First-principles data

DFT-r2SCAN run on TiNbMoCo in Imm2 finished: density of states within about 0.2 eV of the Fermi energy = 1.054 states/eV per atom, mean Fermi velocity ⟨vF⟩ = 3.043 10⁵ m/s
DFT-r2SCAN run on NbVMo₆ in P4/mmm finished: a = 4.450 angstrom, lattice parameter c = 6.296 angstrom